{"formula": "BaAl₂As₂O₇", "sg": "No. 155", "xc": "DFT (r2SCAN)", "magnetic moment [μB per atom]": 0.0}
{"formula": "OsB5", "sg": "P6/mmm", "xc": "DFT (r2SCAN)", "magnetic moment [μB per atom]": 0.0}
{"formula": "BaBeSbH", "sg": "No. 156", "xc": "DFT (PBE)", "magnetic moment [μB per atom]": 0.0}
{"formula": "K₂LaS₄Cl", "sg": "No. 122", "xc": "DFT (r2SCAN)", "magnetic moment [μB per atom]": 0.0}
{"formula": "NaCdVO₄", "sg": "No. 63", "xc": "DFT (PBE)", "magnetic moment [μB per atom]": 0.0}
{"formula": "NbS₂Br₂", "sg": "No. 12", "xc": "r2SCAN+rVV10", "magnetic moment [μB per atom]": 0.0}
{"formula": "K₂CuTaSe₄", "sg": "No. 111", "xc": "hybrid DFT (HSE06)", "magnetic moment [μB per atom]": 0.0}
{"formula": "Cs₂Zn₃SiP₄", "sg": "No. 21", "xc": "DFT (r2SCAN)", "magnetic moment [μB per atom]": 0.0}
{"formula": "RbCdTl₂P₃", "sg": "No. 131", "xc": "DFT (r2SCAN)", "magnetic moment [μB per atom]": 0.0}
{"formula": "L12 NbRh₃", "xc": "DFT (PBE)", "magnetic moment [μB per atom]": 0.0}
{"formula": "Fe3Al2Si3", "sg": "P-1", "xc": "r2SCAN+rVV10", "magnetic moment [μB per atom]": 0.0}
{"formula": "CdZn₂CrTe₄", "sg": "No. 23", "xc": "r2SCAN+rVV10", "magnetic moment [μB per atom]": 0.5}
{"formula": "Hf₂IrAl₃", "sg": "No. 194", "xc": "DFT (r2SCAN)", "magnetic moment [μB per atom]": 0.2}
{"formula": "Na₃TiPt₄", "sg": "No. 217", "xc": "DFT (r2SCAN)", "magnetic moment [μB per atom]": 0.0}
{"formula": "BiPaO₄", "sg": "No. 141", "xc": "r2SCAN+rVV10", "magnetic moment [μB per atom]": 0.0}
{"formula": "TlTaSe₃", "sg": "No. 186", "xc": "DFT (PBE)", "magnetic moment [μB per atom]": 0.0}
{"formula": "CsCr₅Te₃Se₅", "sg": "No. 8", "xc": "DFT (r2SCAN)", "magnetic moment [μB per atom]": 1.1}
{"formula": "SO₂", "sg": "No. 41", "xc": "rev-vdW-DF2", "magnetic moment [μB per atom]": 0.0}
{"formula": "TiNbC₂", "sg": "No. 194", "xc": "DFT (r2SCAN)", "magnetic moment [μB per atom]": 0.0}
{"formula": "Hf₂IrGe", "sg": "No. 38", "xc": "DFT (PBE)", "magnetic moment [μB per atom]": 0.0}
{"formula": "Zr₅Ge₃C", "sg": "No. 193", "xc": "DFT (r2SCAN)", "magnetic moment [μB per atom]": 0.0}
{"formula": "orthorhombic LaYbO₃", "sg": "No. 62", "xc": "DFT (r2SCAN)", "magnetic moment [μB per atom]": 0.2}
{"formula": "Ta₅OsB₄", "sg": "No. 83", "xc": "DFT (PBE)", "magnetic moment [μB per atom]": 0.0}
{"formula": "CrOCl", "sg": "No. 87", "xc": "r2SCAN+rVV10", "magnetic moment [μB per atom]": 1.0}
{"formula": "LaIr₃Be₂", "sg": "No. 191", "xc": "DFT (r2SCAN)", "magnetic moment [μB per atom]": 0.0}
{"formula": "Ca(OH)₂", "sg": "No. 164", "xc": "DFT (PBE)", "magnetic moment [μB per atom]": 0.0}
{"formula": "ScBC", "sg": "P63/mmc", "xc": "rev-vdW-DF2", "magnetic moment [μB per atom]": 0.0}
{"formula": "Si₄ONH₁₃", "sg": "No. 1", "xc": "r2SCAN+D4", "magnetic moment [μB per atom]": 0.0}
{"formula": "NaMgNbO₄", "sg": "No. 74", "xc": "DFT (r2SCAN)", "magnetic moment [μB per atom]": 0.0}
{"formula": "MnFe₇C", "sg": "No. 107", "xc": "DFT (r2SCAN)", "magnetic moment [μB per atom]": 2.3}
{"formula": "Mn₄Fe₄N", "sg": "No. 139", "xc": "DFT (r2SCAN)", "magnetic moment [μB per atom]": 0.0}
{"formula": "FeRuO3", "sg": "Pc", "xc": "r2SCAN+U", "magnetic moment [μB per atom]": 0.2}